Within PBEsol ΔSCF on r2SCAN+rVV10 geometries, a surface Mo atom (bonded to 10 Mo, and to Cl and W of the adsorbate; 0.1 Å above the adsorbate-free surface's top heavy atom) beside intact adsorbed WOCl4 on clean Mo(110) surface (adsorption density 0.89 nm⁻²) (remark: its lab check passed, but had no case like this; partly dissociated, with a bond stretched by over 18%; at best metastable, as a reacted form is lower) is found to have a core-level Mo 3d5/2 binding energy (from the Fermi level, calibrated to one measured line) of 227.69 eV and a core-level Mo 3d5/2 binding-energy shift (relative to the substrate's own line) of -0.21 eV.

Mg at the coincidence interface of W(001) with TiN(001) (one solute atom per 0.80 nm², matched at 8:9 surface cells, rotated by 45°, TiN strained by -0.2% and -0.2%) was studied in DFT (PBEsol) (remark: the same calculation in r2SCAN missed its lab check; an idealized interface, with no sites tried inside the TiN), where its Rice-Wang change in the work of separation per solute atom (negative if embrittling) (solute on the W fracture surface) equals -1.88 eV.

IrCl(CO)3 on Al/Ir-terminated IrAl(110) with 7.8 preadsorbed H atoms/nm² (cell cross-section 1.02 nm^2) was studied in RPBE//rev-vdW-DF2 (remark: the same calculation in rev-vdW-DF2 missed its lab check on clean surfaces; a bond is so stretched that an adsorbate may be little more than its pieces; an adsorbed state may be short-lived), where its adsorption energy (negative if bound) equals -1.43 eV.

the overall MoSi2(s) deposition reaction from Mo(C6H6)2(g), Si2Cl6(g) and 3 H2(g), releasing 2 C6H6(g) and 6 HCl(g) was studied in optB88-vdW//rev-vdW-DF2 (remark: this method missed its lab check, putting depositions too far uphill), where its electronic reaction energy equals 1.96 eV, its reaction free energy with each gas at 1 bar (200 °C) equals -0.21 eV, its reaction free energy with each gas at 1 bar (300 °C) equals -0.66 eV and its reaction free energy with each gas at 1 bar (400 °C) equals -1.10 eV.

The C interstitial adjacent to substitutional Zn in diamond cubic Si (spin state with total moment 1 μB for defect charge +1 and 0 μB for defect charge 0) was studied in DD-r2SCAN (remark: it has rearranged away from the named sites; the same atoms are lower as another defect), where its mass-weighted displacement ΔQ between the charge states (+1/0) equals 4.47 amu^½ Å and its largest displacement of an atom between the charge states (+1/0) equals 0.47 Å.

Within RPBE//rev-vdW-DF2, the conversion of adsorbed Rh(acac)(CO)2 into Rh(CH3C(O)CHC(CH2)O)(CO)2* and H* on Rh(111) pre-covered with 11.4 Al atoms nm⁻² (1.57 nm² cell, acac: acetylacetonate) (remark: the layer has a lower arrangement that the search missed; the surface itself rearranges; the search may have missed a lower arrangement of the layer; further bonds break past the saddle) is found to have an energy of the transition state relative to the gas-phase reactant of -1.00 eV.

a free-standing (0001) film of 7 cation layers cut from wurtzite (P63mc) ZnO (2×2 cell, with 2 × (OH⁻ added on the positive face and H⁺ added on the negative face), doped with 1 Mg for Zn per 36 Å² cell, dopants in the outermost cation layer at the polarization's negative face) was studied in r2SCAN+rVV10 (remark: this method missed its lab check), where its segregation energy from the film's middle (negative if favorable) equals -0.006 eV per Mg.

Si3N4 [P31c] (α-Si3N4-type, tension along [10-10] under uniaxial stress) was studied in RPBE (remark: the same calculation in r2SCAN missed its lab check), where its ideal tensile strength (first peak of the true stress) equals 47.2 GPa.